Calculated properties

ordered Hf0.5Zr0.5O2 [Pc], W–H complex (W_Hf–H_i), net magnetization 1 μB (q = +2), 2 μB (q = +1), metastable geometry for q = +1 by DFT (r2SCAN) (remark: the pair isn't bound at some charges; the host also self-traps holes; such energies were too low in their lab check) → vertical emission energy if radiative (hole capture at charge +1) 1.77 eV, vertical photoionization energy (hole release from charge +2) 3.46 eV
parallel-stacked bilayer GaSe in the AbbA BccB configuration, at 2 GPa vertical pressure, sites listed from the bottom up, capitals for anions by rev-vdW-DF2 (remark: not checked against measurements) → valence band maximum relative to the vacuum above -5.547 eV, conduction band minimum relative to the vacuum above -4.318 eV
hydroxylated α-Al2O3(0001) surface with 15.3 nm⁻² of bridging OH, reaction O-H* + GeMe4 → O-GeMe3* + CH4 (first ligand exchange), 1.37 nm² surface cell by r²SCAN+rVV10 → zero-point correction to the activation barrier (from the adsorbed state) -0.07 eV, zero-point correction to the transition-state energy (relative to the separated reactants) -0.08 eV, zero-point correction to the adsorption energy before reaction -0.01 eV, zero-point correction to the reaction energy (from the separated reactants to the separated products) -0.10 eV
otherwise adsorbate-free Ge0.875Sn0.125(001) 2×1 surface, epitaxially strained to Ge (−1.9%), reaction Cl* + H* → HCl(g) (recombinative desorption) at neighbouring atoms of two dimers in one row (Ge-Cl and Ge-H), surface cell area 2.56 nm² by r²SCAN+rVV10 (remark: not checked against measurements; a state with two lone dangling bonds may have a lower, spin-polarized form; one random arrangement of the alloy) → reaction energy (to the separated products) 1.81 eV, reaction energy (to the adsorbed products, before desorption) 1.51 eV, desorption energy of the gaseous product 0.30 eV
C [Fd-3m], substitutional Ca, neutral charge state by DFT (r2SCAN) (remark: rough, as its electronic state depends on the k-points; sensitive to a small gap between the defect's levels) → on-site force constant of Ca (softest direction) 19.9 eV/Å², on-site force constant of Ca (intermediate direction) 29.7 eV/Å², on-site force constant of Ca (stiffest direction) 60.6 eV/Å²
surface reaction TiCl4_ad → TiCl3_ad + Cl_ad on Al-terminated Al3Ti(110) in the presence of 17.9 coadsorbed Ti per nm², 1.4 nm² surface supercell by harmonic transition-state theory on rev-vdW-DF2 (remark: this method missed its lab check on clean surfaces' barriers; the surface itself rearranges; may be too fast, as any rise to the separated fragments isn't counted) → log10 of the reaction probability per collision from the gas (300 °C) 0.0
amorphous In-Ga-Zn-O (In:Ga:Zn = 1:1:4), Ga atom (neighbours O at 1.86, 1.87 and 1.89 Å; nearest metal Zn at 2.90 Å; 1.8 Å from the defect) with the most spin in its sphere at an O vacancy holding one H (charge 0; as H on metal; the missing O was bonded to 1 Ga and 2 Zn; nearest metals Zn at 1.7 Å, Ga at 1.8 Å, Zn at 2.1 Å, Zn at 3.1 Å and Zn at 3.2 Å) by HSE06 on r²SCAN geometries (remark: a learned potential made the glass; it may ionize in a larger cell; this form is never the stable one in HSE06) → net s spin on the atom (in its PAW sphere) 0.146 electrons, net p spin on the atom (in its PAW sphere) 0.118 electrons, net d spin on the atom (in its PAW sphere) 0.005 electrons
amorphous In-Ga-Zn oxide (In:Ga:Zn = 3:2:1), O atom (neighbours Ga at 1.89 Å (which has 4 O), Ga at 1.90 Å (3 O), In at 2.14 Å (5 O), In at 2.45 Å (6 O); 2.51 Å from the defect) at an O vacancy holding one H (charge +1; as H on metal; the missing O was bonded to 2 In and 2 Ga; nearest metals Ga at 1.8 Å, Ga at 2.1 Å, In at 2.5 Å, In at 2.6 Å and In at 3.6 Å) by DFT (r2SCAN) (remark: such values missed their lab check; a learned potential made the glass) → quadrupole coupling C_Q of ¹⁷O 4.04 MHz, field-gradient asymmetry η 0.54
Pd2Si [P-62m], Mn at the Pd position, most stable of the symmetry-inequivalent sites by RPBE on r²SCAN geometries (remark: not checked against measurements) → solution energy (against bulk Mn and bulk Pd) 0.71 eV
α-quartz SiO2(0001), geminal silanol density 9.7 nm⁻², loaded with 5.6 nm⁻² HCl, one impact of a neutral 25 eV Ar atom, θ = 0°, impact point 0.1 Å from the uppermost Si atom, impact parameter 1.22 Å to an Cl at +0.6 Å and 0.10 Å to an Si at −1.1 Å relative to the top, Ts = 0 K, at the instant of maximum projectile force by RPBE on r²SCAN geometries (remark: not checked against measurements; one trajectory, not a mean) → potential energy (relative to the slab at rest and the projectile far away) 7.79 eV
bare GaN(10-10), ordered monolayer of the sulfonic acid C4H10O3S (R-SO3H → RSO3* + H*, R = butyl, H* on a surface anion) by r²SCAN+rVV10 on rev-vdW-DF2 geometries (remark: this kind of calculation missed its lab check) → packing density with the lowest energy per molecule (out of 2.43, 3.04 and 4.06) 3.04 molecules/nm²
a shorted capacitor of wurtzite Al0.67Sc0.33N (0001) between Ti-ended TiN(111) electrodes, 8 cation planes thick, ordered alloy with zigzag chains of the rarer cation, rock-salt TiN strained to fit the film, abrupt single-domain model, polarized from bottom to top, with one added H atom in the layer of cation plane 2 from the bottom, one per 55 Å², neutral cell, planes counted from the interface that the polarization points away from by r²SCAN+rVV10 (remark: not checked against measurements; the electrode is strained by up to 5.6%) → mean cation Bader charge in cation plane 1 2.13 e, mean cation Bader charge in cation plane 2 2.23 e, mean cation Bader charge in cation plane 3 2.23 e, mean cation Bader charge in cation plane 4 2.22 e, mean cation Bader charge in cation plane 5 2.23 e, mean cation Bader charge in cation plane 6 2.23 e